Computed values

orthorhombic AsCu3P [No. 25]; PBEsol; density of states N(E) averaged over approximately EF ± 0.4 eV 0.484 states/eV per atom
monoclinic FeS4Ti2 [No. 12], (001) face, film 15.0 angstroms in thickness; r2SCAN (remark: doubtful); calculated energy gap 0.00 eV
cristobalite-like GeSe2 [No. 122], (110) face, film 10.2 angstroms in thickness; HSE06@PBE; EA 4.39 eV
monoclinic Br3Cd3Cl5Hg [No. 8], 2D form, layer number N = 1; PBE+D3(BJ); enthalpy of formation -0.95 eV/atom
tetragonal AlIn [No. 123]; LDA (remark: doubtful: the cell and its end members may not have kept one structure); mixing energy relative to In and Al in the I4/mmm structure 161.1 meV atom⁻¹
rhombohedral S2Se4Sn3 [No. 146], 2D form, 2 layers thick; r2SCAN+D3(BJ) (remark: doubtful); VBM depth below vacuum 6.57 eV
tetragonal GeO4Si [No. 113], neutral Si_Ge, 24-atom cell, μi = μi(pure element); LDA (remark: doubtful: it includes the strain energy of another functional's geometry); E_form -2.81 eV
monoclinic InO8ScTa2 [No. 3]; RPBE; CBM effective mass 1.37 mₑ
beta-Ga2Se3 [Cc], (010) surface, 12.0 Å film; PBE; calculated direct gap Eg,dir 1.297 eV; vs experimental value: bulk Ga2Se3 (β, Cc): band gap 1.98 eV (300 K, electrical)
trigonal AsGa2P [No. 156], (11-20) face, film 3.9 angstroms in thickness; PBEsol; surface energy 0.58 J/m^2
rhombohedral CHf2N4Ti3 [No. 166], neutral V_N (next to 6 Ti), periodic cell with 40 atoms; optB88-vdW; density of states N(E) averaged over approximately EF ± 0.4 eV 0.370 states/eV per atom
trigonal HfN3Zr2 [No. 164], C_N (next to 6 Zr), doped with 8.33% carbon; PBEsol; a-axis lattice constant 3.215 Å; unit-cell edge length c 7.868 Å; ⟨dNN⟩ (dopant site, 6-fold coordination) 2.259 Å; ΔV_atom/V_atom 0.741 %
orthorhombic Mo3ReS8 [No. 44], neutral V_S (site 4 of 4), periodic cell with 24 atoms; GFN1-xTB (tight binding) (remark: doubtful: it relaxed to a cell whose proportions differ from the given one's by over 8%); density of states N(E) averaged over approximately EF ± 0.4 eV 0.211 states/eV per atom
monoclinic Al2Ga3In3N8 [No. 8]; PBE; a-axis lattice constant 22.51 Å; lattice parameter b 3.319 Å; unit-cell edge length c 5.766 Å; ρ_calc 5.738 g/cc; mean nearest-neighbour (NN) spacing 1.978 Å; angle β between the conventional lattice vectors a and c 104.8 °
hexagonal AlCu [No. 187], (11-20) face, film 4.1 angstroms in thickness; vdW-DF-cx; vacuum work function 4.14 eV
monoclinic C6Si5Sn [No. 6]; PBE (remark: doubtful: it includes the strain energy of another functional's geometry); enthalpy of formation -0.04 eV/atom